Ag2Mg3Sc3 (Pmmm, no. 47)
functional: r2SCAN meta-GGA
reflectance (450 nm): 48 %
reflectance (550 nm): 50 %
reflectance (633 nm): 54 %
reflectance (650 nm): 55 %

RhSmSi3 (I4mm, no. 107)
functional: r2SCAN meta-GGA
reflectance (450 nm): 52 %
reflectance (550 nm): 55 %
reflectance (633 nm): 56 %
reflectance (650 nm): 56 %

BaAl (P63/mmc)
functional: r2SCAN+rVV10
reflectance (450 nm): 41 %
reflectance (550 nm): 46 %
reflectance (633 nm): 46 %
reflectance (650 nm): 46 %

Zn5Pt3La2 (Ibam, no. 72)
functional: r2SCAN meta-GGA
reflectance (450 nm): 49 %
reflectance (550 nm): 57 %
reflectance (633 nm): 62 %
reflectance (650 nm): 62 %

Sn3AlAg12 (P4/mmm, no. 123)
functional: r2SCAN meta-GGA
reflectance (450 nm): 59 %
reflectance (550 nm): 72 %
reflectance (633 nm): 85 %
reflectance (650 nm): 86 %

C15 Co2Zr
functional: r2SCAN meta-GGA
reflectance (450 nm): 60 %
reflectance (550 nm): 59 %
reflectance (633 nm): 62 %
reflectance (650 nm): 62 %

Ba2Au4AlGe3 (P-4m2)
functional: r2SCAN meta-GGA
reflectance (450 nm): 49 %
reflectance (550 nm): 50 %
reflectance (633 nm): 51 %
reflectance (650 nm): 51 %

In3Sr4 (R-3, no. 148)
functional: r2SCAN meta-GGA
reflectance (450 nm): 52 %
reflectance (550 nm): 56 %
reflectance (633 nm): 59 %
reflectance (650 nm): 60 %